CaEu₂Zn in P4/mmm, tetragonal, (001) slab | DFT (r2SCAN) | surface energy: 0.49 J m-2
MgZn2SnPN5 in P21 | r2SCAN+rVV10 | elastic shear modulus: 85 GPa | tensile modulus: 218 GPa
orthorhombic copper germanate, compare: mixture | LDA against the same mixture relaxed again | E(compound) − E(competing-phase mixture) in DFT-LDA: 124 meV/atom
CaVO2 in I41/amd | r2SCAN+U | calculated bandgap: 2.55 eV
MnTa2O6 in P42/mnm | r2SCAN+U | elastic shear modulus: 89 GPa | tensile modulus: 231 GPa
MgBeCl4 in Cmcm | hybrid DFT (HSE06) | calculated minimum direct band gap: 6.01 eV
CuPN₂ in I-42d, tetragonal | DFT (r2SCAN) | high-frequency dielectric constant ε_∞ (r2SCAN): 6.07
LiAlO2 in I41/amd | hybrid DFT (HSE06) | formation energy from the elements: -2.80 eV/atom [expt.: LiAlO2 (phase not stated): formation enthalpy = -1188.7 kJ/mol, or -3.0799 eV/atom (298 K)]
GaP (gallium phosphide) | DFT (r2SCAN) | ρ_calc: 4.13 g/cm3 | formation energy ΔE_cp relative to the most competing phases: -459 meV/atom | cohesive energy: 3.64 eV/atom [expt.: density = 4.13 g/cm³ (theoretical density), cohesive energy = 174 kcal/mol (zincblende)]
NaHf₂N₃ in P6₃/mmc, hexagonal | DFT (r2SCAN) | magnetization M: 0.00 Bohr magnetons per atom
LaPd₃Se₄ in Pm-3n, cubic, (210) slab | DFT (r2SCAN) | surface energy: 0.77 J m-2
MgSn₂WO₆ in R3, rhombohedral | hybrid DFT (HSE06) | calculated minimum direct band gap: 3.12 eV | calculated band gap with SOC: 2.36 eV | ρ_calc: 5.05 g/cm3 | formation energy ΔE_cp relative to the most competing phases: 63 meV/atom